First-principles data

| Crystal | Space group | Theory | Result |
|---|---|---|---|
| α-gadolinium metaborate | - | HSE06 | calculated minimum direct energy gap 7.53 eV; calculated band-gap energy (incl. SOC) 7.11 eV |
| Ga3SiCN3 | Pm, No. 6 | HSE06 | calculated minimum direct energy gap 1.57 eV; calculated band-gap energy (incl. SOC) 1.57 eV |
| Al2Si2O7 | C2/m, No. 12 | r²SCAN | calculated minimum direct energy gap 6.22 eV |
| alpha-lithium ditellurite | - | HSE06 | calculated minimum direct energy gap 4.50 eV |